{"formula": "V7Ru", "sg": "I4/mmm, No. 139", "case": "-4.5% axial strain in the [001] direction", "xc": "r2SCAN", "mean transverse normal strain [%]": 1.562}
{"formula": "ordered CdS0.25Se0.5Te0.25", "sg": "P-4m2, No. 115", "case": "+0.5% axial strain in the [001] direction", "xc": "HSE06", "mean transverse normal strain [%]": -0.203}
{"formula": "In2AlSb3", "sg": "I4/mmm", "case": "+3% uniaxial strain along [110]", "xc": "r2SCAN", "mean transverse normal strain [%]": -0.594}
{"formula": "beta-acetonitrile (C2H3N)", "case": "+4.5% axial strain in the [010] direction", "xc": "HSE06+D3", "mean transverse normal strain [%]": -1.139}
{"formula": "BaTa4C6", "sg": "P4/mmm, No. 123", "case": "+2% axial strain in the [110] direction", "xc": "r2SCAN", "mean transverse normal strain [%]": -0.856}
{"formula": "α-MoB2", "sg": "P6/mmm, No. 191", "case": "+0.5% axial strain in the [1-100] direction", "xc": "r2SCAN", "mean transverse normal strain [%]": -0.144}
{"formula": "Na4UO5", "sg": "I4/m", "case": "+0.75% uniaxial strain along [001]", "xc": "r2SCAN", "mean transverse normal strain [%]": -0.287}
{"formula": "Cs2LiVI6", "sg": "P-3m1, No. 164", "case": "+1% axial strain in the [0001] direction", "xc": "r2SCAN", "mean transverse normal strain [%]": -0.077}